DFT results

Crystal & Space group & System & Method & Remark & Surface energy γ [J m⁻²] \\
\hline
alpha-diplatinum silicide & - & (100) facet, film thickness 11.9 Å & PET-OMat-S (machine-learned potential) & - & 1.5 \\
FeB-type LaSi & Pnma & (010) surface, 5.9 Å film & r2SCAN meta-GGA & doubtful: it includes the strain energy of another functional's geometry & 0.9 \\